Compound & Case & Theory & Remark & min. d(Ti–Ti), intracluster [angstrom] & d$_{min}$(O_surf) [angstrom] & Bader charge transfer from the cluster to the support (positive when the cluster loses electrons) [e] & net Hirshfeld spin moment of the cluster [μ_B] & E$_{adh}$ (vs. isolated cluster at its as-adsorbed geometry, positive if bound) [eV] \\
\hline
a 2-atom Ti cluster on bare rutile TiO2(110) & lowest flat-lying form & r2SCAN+rVV10 & depends on the slab's thickness & 3.54 & 1.89 & 2.78 & 2.0 & 9.23 \\